r2SCAN gives interstitial B at the C54-TiSi₂(001)/N-terminated TiN(111) coincidence interface (most stable interstitial site, one solute atom per 1.38 nm², matched at 7:19 surface cells, rotated by 4.2°, TiN strained by -3.1% and -3.6%, with a the shortest axis and c the longest) (remark: not checked against measurements; an idealized interface, with no sites tried inside the TiN) a segregation energy from an interstitial site in bulk TiSi2 (negative if bound) of -0.77 eV.